[hybrid DFT (HSE06)] hafnium oxide (space group Pca2₁), Ta-Zr pair (Ta_Hf–Zr_Hf), charge -1, spin 1, about C1 symmetry, nucleus: Hf with 7 O at 2.05 to 2.22 Å, 3.46 Å from the atom with the most spin (remark: hardly checked against measurements for such a metal; the electron may be partly the host's own; the isotropic part lacks core polarization): ¹⁷⁷Hf HFC principal value Aii (lowest in magnitude) = 8.67 MHz, intermediate-magnitude principal value of the ¹⁷⁷Hf hyperfine tensor = 9.40 MHz, ¹⁷⁷Hf principal hyperfine coupling constant (largest in magnitude) = 9.71 MHz